Simulation summary

α-quartz SiO2(0001) slab carrying 9.7 geminal silanols per nm², onto which 5.6 HCl per nm² were placed, one impact of a neutral 25 eV Ar atom, incident along the normal, aimed at a point 0.1 Å from the highest Si atom, on a line that passes 1.22 Å from Cl 0.6 Å above the top and 0.10 Å from Si 1.1 Å below the top, slab at 0 K, at the moment of the greatest force on the projectile by DFT-r2SCAN (remark: not checked against measurements; one trajectory, not a mean) -> potential energy (relative to the slab at rest and the projectile far away) 7.60 eV
amorphous Si3N4 bearing fluorine and NH in a rearranged geometry, one impact of a neutral 25 eV He atom, incident along the normal, on a line that passes 1.77 Å from H 0.7 Å above the top and 1.30 Å from N at the top, slab at 0 K, at the moment of the greatest force on the projectile by DFT-r2SCAN (remark: not checked against measurements; one trajectory, not a mean; a learned potential made the glass) -> potential energy (relative to the slab at rest and the projectile far away) 13.86 eV
surface obtained by adding 13.5 F atoms per nm² to pristine Si(100) with tilted dimers in p(2×2) order, one impact of a neutral 15 eV Ar atom, incident along the normal, aimed at a point 0.1 Å from the highest atom, which is F, on a line that passes 0.10 Å from F 1.0 Å above the top and 1.01 Å from Si 0.2 Å below the top, slab at 0 K, at the moment of the greatest force on the projectile by DFT-r2SCAN (remark: not checked against measurements; one trajectory, not a mean) -> potential energy (relative to the slab at rest and the projectile far away) 5.89 eV